First-principles data

Task: estimate the DFT-PBE result for the (100) surface of CaPbB4C4 in I422 (5.4 Å film).
Answer: electron affinity 3.86 eV

Task: estimate the TPSS result for the (110) surface of InN in F-43m (5.4 Å film).
Answer: electron affinity 4.39 eV
Experiment gives InN (P63mc) an electron affinity of 5.8 eV (approximate).